First-principles data

At the PBE+D3(BJ) level, VSSe (No. 187) (collinear AFM, moments changing sign from one (0001) plane to the next) shows a mass density of 5.044 g/cc and a mean distance to the closest neighbouring atom of 2.413 angstrom.
According to AM05, cubic cadmium sulphide (No. 216) has an E − E_WZ of 1.41 meV atom⁻¹.
At the GFN1-xTB (tight binding) level, C2GeSi (C2/m) (at 6 GPa) shows an atomic volume of 11.3 Å3/atom.
At the r²SCAN level, CdZnSSe (No. 156) (biaxial ε_∥ = +3%, (11-20) plane) shows a lattice strain Δd/d_0 of the (11-20) planes of -2.663 %.
According to GGA-PBEsol, CuCo2AlO4 (No. 12) (biaxial ε_∥ = -0.75%, (001) plane) has a D(E) averaged from about 0.2 eV below to about 0.2 eV above E_F of 0.332 states/eV per atom, an energy relative to the unstrained structure of 1.393 meV atom⁻¹ and a ⟨σ_∥⟩ (tension positive) of -2.797 GPa.
At the GGA-PBE level, MgSn3O4 (No. 6) (with the lattice vectors of MgZn3O4) shows a D(E) averaged from about 0.2 eV below to about 0.2 eV above E_F of 0.102 states/eV per atom.
At the GW (G0W0@PBE) level, LiH (lithium hydride) (No. 225) (biaxial ε_∥ = +2%, (001) plane) shows a computed lowest direct band-gap energy E_dir of 4.819 eV.
At the GW (G0W0@PBE) level, SnSiO4 (No. 65) (sheared by +4.5% between the [001] and [010] axes) shows a computed lowest direct band-gap energy E_dir of 4.286 eV.
At the GGA-PBEsol level, a sheet of ZrTe2 (+1.5% biaxial strain in its plane) shows a D(E) averaged from about 0.2 eV below to about 0.2 eV above E_F of 0.308 states/eV per atom and an average in-plane stress σ_2D (+ tensile, − compressive) of 0.732 N/m.
At the LDA level, SnCO4 (No. 82) shows a computed band gap of 2.45 eV.
At the GGA-PBE level, η-W6Ni6C shows an atomic volume of 12.5 Å3/atom.
According to GGA-PBE, YFe2CoH6 (No. 38) (remark: doubtful: it includes the strain energy of another functional's geometry) has a formation energy from the elements of -0.01 eV per atom.
According to AM05, Ba2CaTi3O9 (No. 65) (sheared by +3.6% between the [001] and [100] axes) (remark: doubtful: the result may have an error that comes from the set-up or the analysis) has an electron effective mass of 0.54 mₑ.
At the GGA-PBEsol level, HfTi2N3 (No. 139) (biaxial ε_∥ = +1.2%, (100) plane) shows a computed band gap of 0.00 eV.
At the PET-OMat-S (machine-learned potential) level, SnSi2GeO8 (No. 5) (+3.6% axial strain along [010] at fixed cross-section) shows a lowest zone-centre optic mode frequency (negative when imaginary) of 70.42 cm-1.
As measured, SnO2 (P42/mnm) has a band gap of 3.62 eV (300 K). According to GGA-PBEsol, tetragonal rutile stannic oxide has a computed band gap of 0.84 eV.
According to LDA, CaZnGeSb2 (No. 187) has an atomic volume of 27.1 Å3/atom.
According to GGA-PBEsol, Ga2BAs3 (No. 156) (biaxial ε_∥ = +1%, (0001) plane) (remark: doubtful: so small a gap may close between the k-points) has a computed band gap of 0.05 eV.
Experimentally, unstrained SiO2 (β-quartz, P6222) has a = 5.01, c = 5.47 Å and a density of 2.53 g/cm³ (high-temperature form). At the GGA-PBEsol level, high quartz (silicon dioxide) (biaxial ε_∥ = +1.5%, (0001) plane) shows a cell length a of 5.160 angstrom, a lattice parameter c of 5.461 angstrom, a mass density of 2.377 g/cc, a mean distance to the closest neighbouring atom of 1.621 angstrom, a shortest Si–neighbor distance in the first coordination shell of 1.621 angstrom and a longest Si–X distance (X = first-shell neighbor) of 1.621 angstrom.
According to rigid-ion Morse (force field), Sn3SiO8 (R-3) has a lowest zone-centre optic mode frequency (negative when imaginary) of 110.0 cm-1.
In the lab, TiO2 (oP24, Pbca) shows a = 9.19 Å (on the paper's own axes). In the lab, unstrained TiO2 (brookite, Pbca) shows a density of 4.133 g/cm³. At the GGA-PBE level, brookite titania (No. 61) (uniaxial strain ε = -1% along [001]) shows a cell length a of 5.191 angstrom, a unit cell dimension b of 9.299 angstrom, a lattice parameter c of 5.451 angstrom, a mass density of 4.032 g/cc, a mean distance to the closest neighbouring atom of 1.889 angstrom and a shortest O–neighbor distance in the first coordination shell of 1.867 angstrom.
At the optB88-vdW level, HfTi4Se10 (No. 164) (uniaxial strain ε = -1.5% along [1-100]) shows a D(E) averaged from about 0.4 eV below to about 0.4 eV above E_F of 0.288 states/eV per atom.
At the GGA-PBEsol level, Zn5S4Se (R3m) shows a hole eff. mass (directional harmonic avg.) of 0.388 mₑ.
At the GGA-PBEsol level, Mg2AgCd (No. 225) (at 2 GPa) shows a cell length a of 6.647 angstrom, a mass density of 6.083 g/cc, a mean distance to the closest neighbouring atom of 2.878 angstrom, a shortest Cd–neighbor distance in the first coordination shell of 2.878 angstrom, a longest Cd–X distance (X = first-shell neighbor) of 2.878 angstrom and a volume change of -2.952 %.
At the HSE03 level, HfGe2SiO8 (No. 35) shows a computed lowest direct band-gap energy E_dir of 3.898 eV.
According to GGA-PBE, RuCo4Cu (No. 12) (uniaxial strain ε = -1.2% along [100]) has a cell length a of 8.376 angstrom, a unit cell dimension b of 2.553 angstrom, a lattice parameter c of 7.120 angstrom, a mass density of 9.633 g/cc, a mean distance to the closest neighbouring atom of 2.497 angstrom and a shortest Ru–neighbor distance in the first coordination shell of 2.504 angstrom.
At the GGA-PBE level, TiSi2O6 (No. 5) (biaxial ε_∥ = -1.5%, (001) plane) shows a lowest zone-centre optic mode frequency (negative when imaginary) of 80.06 cm-1.
According to r²SCAN, In7AlAs6Sb2 (Pm) has an atomic volume of 29.4 Å3/atom.
According to AM05, C7Si5 (No. 8) has a D(E) averaged from about 0.4 eV below to about 0.4 eV above E_F of 0.087 states/eV per atom.
According to PBEsol+SOC, rock-salt strontium telluride (biaxial ε_∥ = -0.8%, (001) plane) has a hole eff. mass (directional harmonic avg.) of 0.288 mₑ.
According to LDA, Sn2SSe3 (P-3m1) has an electron effective mass of 0.32 mₑ.
According to MACE-MPA-0 (machine-learned potential), HfZr2Cr (No. 47) (biaxial ε_∥ = -2%, (010) plane) has an atomic volume of 20.3 Å3/atom.